Computed values

Q: What does HSE06 ΔSCF on r2SCAN geometries give for a Zn atom (neighbours O at 1.93, 1.98 and 2.00 Å; H at 1.69 Å; nearest metal Zn at 2.83 Å; 1.69 Å from the defect) at an O vacancy holding one H (charge +1; as H on metal; the missing O was bonded to 1 In and 3 Zn; nearest metals Zn at 1.9 Å, Zn at 2.0 Å, In at 2.3 Å, Zn at 2.4 Å and Zn at 3.1 Å) in a-In-Zn-O (cation ratio In:Zn = 1:3) (remark: not checked against measurements; a learned potential made the glass; without the cell's charged background, about 0.2 eV higher per unit of positive charge)?
A: The Zn 2p XPS binding energy shift vs. the mean over Zn atoms in the defect-free film is 0.59 eV.